We ran vdW-DF-cx on the (100) surface of KNa2VO4 (I-42m) (11.5 Å film) (remark: doubtful: it includes the strain energy of another functional's geometry) and found that its surface energy is 0.6 J/m².
When Sb incorporated on the As sublattice (Sb_As) in Sr2Ru2As2N (C2/m, monoclinic) (substituted fraction x = 1/8) is calculated with r²SCAN+SOC (remark: doubtful: it includes the strain energy of another functional's geometry), the substitution energy is 0.7 eV.
When the (001) surface of ZrIr4Sn6 (I-42m) (9.6 Å film) is calculated with DFT-PBEsol, the density of states within about 0.2 eV of the Fermi level is 0.497 states/eV per atom.
When Ta4Nb2C5 (C2/m) is calculated with MS0, the density of states within about 0.4 eV of the Fermi level is 0.327 states/eV per atom.